DFT results

| Crystal | Symmetry | Theory | Result |
|---|---|---|---|
| Mg6NiSn | P42cm | r2SCAN | Fermi-level DOS projected onto Ni 3d orbitals (per eV per Ni atom) 0.25; Fermi-level DOS projected onto Sn 5s orbitals (per eV per Sn atom) 0.040; Fermi-level DOS projected onto Sn 5p orbitals (per eV per Sn atom) 0.16 |
| UHgCuI6 | C2 | r2SCAN+rVV10 | Fermi-level DOS projected onto Cu 3d orbitals (per eV per Cu atom) 0.058; Fermi-level DOS projected onto Hg 5d orbitals (per eV per Hg atom) 0.002; Fermi-level DOS projected onto U 6d orbitals (per eV per U atom) 0.026; Fermi-level DOS projected onto U 5f orbitals (per eV per U atom) 0.97; Fermi-level DOS projected onto I 5p orbitals (per eV per I atom) 0.044 |
| Y4PdTe2Se | P2/m | r2SCAN+rVV10 | Fermi-level DOS projected onto Y 4d orbitals (per eV per Y atom) 0.83; Fermi-level DOS projected onto Pd 4d orbitals (per eV per Pd atom) 0.10; Fermi-level DOS projected onto Te 5s orbitals (per eV per Te atom) 0.006; Fermi-level DOS projected onto Te 5p orbitals (per eV per Te atom) 0.11; Fermi-level DOS projected onto Se 4p orbitals (per eV per Se atom) 0.051 |
| Al5ZnAg6 | C2/m | r2SCAN | Fermi-level DOS projected onto Ag 4d orbitals (per eV per Ag atom) 0.052; Fermi-level DOS projected onto Zn 3d orbitals (per eV per Zn atom) 0.006; Fermi-level DOS projected onto Al 3p orbitals (per eV per Al atom) 0.26 |
| TaCo4Zn | F-43m | r2SCAN | Fermi-level DOS projected onto Ta 5d orbitals (per eV per Ta atom) 0.61; Fermi-level DOS projected onto Co 3d orbitals (per eV per Co atom) 1.25; Fermi-level DOS projected onto Zn 3d orbitals (per eV per Zn atom) 0.015 |
| Y3Zn2In9 | Immm | r2SCAN | Fermi-level DOS projected onto Y 4d orbitals (per eV per Y atom) 0.51; Fermi-level DOS projected onto Zn 3d orbitals (per eV per Zn atom) 0.008; Fermi-level DOS projected onto In 5s orbitals (per eV per In atom) 0.069; Fermi-level DOS projected onto In 5p orbitals (per eV per In atom) 0.16 |
| Bi6In12Mg | R-3m | r2SCAN+rVV10 | Fermi-level DOS projected onto In 5s orbitals (per eV per In atom) 0.15; Fermi-level DOS projected onto In 5p orbitals (per eV per In atom) 0.31; Fermi-level DOS projected onto Bi 6s orbitals (per eV per Bi atom) 0.041; Fermi-level DOS projected onto Bi 6p orbitals (per eV per Bi atom) 0.65 |
| Al2Th | Fd-3m | r2SCAN | Fermi-level DOS projected onto Th 6d orbitals (per eV per Th atom) 1.26; Fermi-level DOS projected onto Th 5f orbitals (per eV per Th atom) 0.51; Fermi-level DOS projected onto Al 3p orbitals (per eV per Al atom) 0.26 |